Calculated properties

crystal & case & method & remark & result \\
\hline
(0001)-oriented α-quartz (SiO2) with surface fluorine at an areal density of 9.7 atoms/nm² & etch step (*O)2SiF2 + HF(g) + NH3(g) → (*O)SiF3 + *OH + NH3(g) (HF breaking the Si-O back bond, with NH3 as the proton's relay), 1.44 nm² cell & HSE06-D3(BJ)//r2SCAN+rVV10 & one edge is a state of the slab's back & computed E_gap (thin slab, incl. surface states, before reaction) 7.75 eV; E_HOMO − E_vac of the slab before reaction -10.34 eV; pre-reaction lowest unoccupied energy level of the slab with respect to vacuum -2.59 eV; computed thin-slab band gap including surface states after the reaction step and removal of any gaseous product 7.73 eV; E_HOMO of the reacted slab (E_vac = 0, any gas product removed) -10.38 eV; E_LUMO of the reacted slab (E_vac = 0, any gas product removed) -2.64 eV \\
a-Si3N4 surface at coverages of 4.3 nm⁻² for NH2 and 4.3 nm⁻² for NH & etch step (*N)3Si(NH2) + HF(g) + NH3(g) → (*N)2SiF(NH2) + *NH + NH3(g) (HF breaking the Si-N back bond, with NH3 as the proton's relay), at the Si that starts bonded to N at 1.72, N at 1.75, N at 1.77 and N at 1.77 Å, whose 1.77 Å bond breaks, 1.16 nm² cell & r2SCAN+rVV10 & one patch of a glass that a learned potential made; one site of one small amorphous model; the surface is metastable, as it has a lower form & computed E_gap (thin slab, incl. surface states, before reaction) 3.74 eV \\
H-terminated Si(001)-(2×1) & reaction SnCl2(g) + H* → SnHCl2* (insertion in a surface bond) at a surface Si atom, 2.36 nm² cell & HSE06-D3(BJ)//r2SCAN+rVV10 & its k-points omit Γ, so the gap may be too wide & computed energy gap of the unreacted thin slab including surface states 2.41 eV; E_HOMO − E_vac of the slab before the reaction step -5.62 eV; lowest unoccupied energy level of the starting slab with respect to vacuum -3.21 eV; computed energy gap of the thin slab including surface states at the reaction's saddle point 1.79 eV; computed electronic gap of the thin slab model with its surface states after reaction and before any product desorbs 2.41 eV \\
bare GaN (11-20) surface & reaction GaH(g) → GaH* (adsorption of a growth species), 1.14 nm² cell & r2SCAN+rVV10 & its k-points omit Γ, so the gap may be too wide & computed gap of the thin slab with its surface states (before adsorption) 3.09 eV; computed gap of the thin slab with its surface states (with the molecule adsorbed) 2.37 eV \\